Computed values

We ran HSE06 on monoclinic NaLi₃B₂F₁₀ (C2/m, no. 12) (+1% biaxial strain in (001), no Poisson relaxation) and found that its calculated VBM–CBM gap is 9.5 eV.
When trigonal AgIrS₂ (P-3m1, no. 164) is calculated with HSE06, the calculated VBM–CBM gap is 1.4 eV.